DFT results

orthorhombic Sc2Hf3Ge4 (space group Pnma, orthorhombic)
functional: r2SCAN meta-GGA
density: 8.78 g/cm³
energy above competing phases: 8 meV/atom
cohesive energy: 5.56 eV/atom
states at Fermi level: 0.58 per eV per atom